Within transition-state theory on rev-vdW-DF2//r2SCAN+rVV10, the reaction O-SiH2Me* + NH3 → O-SiHMe(NH2)* + H2 (co-reactant's ligand exchange; following O-H* + SiH3Me → O-SiH2Me* + H2; the grafted Si is bonded to one O of the surface) on α-cristobalite SiO2(101) with 4.9 single silanols per nm² (1.63 nm² cell) (remark: r2SCAN+rVV10 missed its lab check on barriers; a higher saddle may lie on the way) is found to have a log10 of the rate constant of crossing the barrier in s⁻¹ (from the adsorbed state, 300 °C) of -0.2 and a log10 of the rate constant of crossing the barrier in s⁻¹ (from the adsorbed state, 400 °C) of 1.4.